Calculated properties

When an N atom (in C4H13N2Si; bonded to 2 C and Si, and to Al of the surface) of the adsorbed product of the step O-H* + SiH(NMe2)3 → O-SiH(NMe2)2* + HNMe2 on chlorinated α-Al2O3(0001), with 5.1 terminal Cl and 5.1 bridging OH per nm² (coverage 0.73 per nm²) is calculated with HSE06 ΔSCF on r2SCAN+rVV10 geometries (remark: not checked against measurements; the product may have lower forms), the N 1s XPS chemical shift vs. gas-phase SiH[N(CH3)2]3 (N bonded to 2 C and Si) is 3.02 eV.
When an N atom (in NH2; bonded to 2 H, and to 2 Zn of the surface) of the adsorbed product of the step OH* + NH3 → NH2* + H2O on hydroxylated wurtzite ZnO(0001), with 5.6 bridging OH per nm² (coverage 0.92 per nm²) is calculated with PBEsol ΔSCF on r2SCAN+rVV10 geometries (remark: not checked against measurements; the slab has an unscreened polarization field; the product may have lower forms), the XPS chemical shift of N 1s vs. N bonded to 3 H in NH$_3$(g) is -4.17 eV.
When an N atom (in C8H20N2Si; bonded to H, C and Si) of reacted SiH2(NHtBu)2 (split into C8H20N2Si (on Ir) and 2 × H (on Ir)) on bare Ir(111) (coverage 0.63 per nm²) is calculated with RPBE ΔSCF on r2SCAN+rVV10 geometries (remark: not checked against measurements; other products may be lower), the core-level N 1s binding-energy shift (relative to N bonded to H, C and Si in gaseous SiH2(NHtBu)2, after adding the adsorbate-free surface's work function) is -0.40 eV.
We ran r2SCAN ΔSCF on HSE06 geometries on an N atom (bonded to 3 Si at 1.71 to 1.83 Å; 4.8 Å from the defect's centre; 5.3 Å into the amorphous Si3N4 from the interface at the N face (000-1) of GaN) at an N vacancy (charge -1; 5.1 Å into the amorphous Si3N4 from the interface at the Ga face (0001) of GaN) in a stack of Si$_3$N$_4$/GaN (polar faces) (remark: atoms' shifts narrowly missed their lab check; one small model of the interface; includes a wider rearrangement of the stack; atoms move off their sites; a lower structure may be missing; includes this model's interface dipole) and found that its N 1s XPS chemical shift relative to the average binding energy inside defect-free GaN is -0.30 eV.
When an N atom (in C8H24N4Ta; bonded to 2 C and Ta, and to Ti of the surface; one of 2 alike) of reacted Ta(NMe2)5 (split into C8H24N4Ta (on Si and Ti) and C2H6N (on Ti)) on bare C54-TiSi2(001) (coverage 0.64 per nm²) is calculated with RPBE ΔSCF on r2SCAN+rVV10 geometries (remark: not checked against measurements; the thin slab distorts; the surface is metastable, as it has a lower form; other products may be lower), the core-level N 1s binding-energy shift (relative to N bonded to 2 C and Ta in gaseous Ta(NMe2)5, a mean over 5 such atoms, after adding the adsorbate-free surface's work function) is -0.91 eV.
We ran r2SCAN ΔSCF on r2SCAN+rVV10 geometries on an N atom (bonded to 2 C) of intact adsorbed pyridine on bare (100) face of diamond, reconstructed 2×1 with symmetric dimers (0.99 nm⁻² coverage) (remark: not checked against measurements; less sure, as electrons probably drifted into a level that the hole pulls down) and found that its N 1s BE shift from N bonded to 2 C in gaseous pyridine is -0.81 eV and its final-state (screening) part of the N 1s shift (relative to N bonded to 2 C in gaseous pyridine) is -1.57 eV.
We ran HSE06 ΔSCF on r2SCAN+rVV10 geometries on an N atom (in Cl5H5HfN3Si2; bonded to 2 H and Hf; accepting an H bond from N) of the adsorbed product of the step Hf-N-H* + Si2Cl6 → Hf-N-Si(SiCl3)Cl2* + HCl (earlier: HfCl4 binds at N-H and loses Cl as HCl, then NH3 replaces the grafted group's Cl with NH2, releasing HCl (three times); SiCl3 = trichlorosilyl) on NH$_2$- and NH-covered beta-phase Si$_3$N$_4$(0001) (6.0 and 6.0 per nm², respectively) (0.67 nm⁻² coverage) (remark: not checked against measurements; the product may have lower forms) and found that its XPS chemical shift of N 1s vs. N bonded to 3 H in NH$_3$(g) is -4.27 eV.
When an N atom (in C6H18N3Ta; bonded to 2 C and Ta; N-C 1.45 Å, N-Ta 1.99 Å; one of 2 alike) of the adsorbed product of the step O-H* + O-Ta(NMe2)4* → (O)2Ta(NMe2)3* + HNMe2 (earlier: Ta(NMe2)5 binds at O-H and loses NMe2 as HNMe2) on a-InGaZnO$_4$ (6.9 OH/nm²) (0.86 nm⁻² coverage) is calculated with r2SCAN ΔSCF on r2SCAN+rVV10 geometries (remark: not checked against measurements; one small patch, and a learned potential made the glass; the surface is metastable, as it has a lower form; the product may have lower forms), the core-level N 1s binding-energy shift relative to N bonded to 2 C and Ta in gaseous Ta(NMe2)5, a mean over 5 such atoms is 0.43 eV, the initial-state part of the N 1s shift relative to N bonded to 2 C and Ta in gaseous Ta(NMe2)5, a mean over 5 such atoms is 1.24 eV and the ΔE$_{FS}$(N 1s) relative to N bonded to 2 C and Ta in gaseous Ta(NMe2)5, mean over 5 such atoms is -0.81 eV.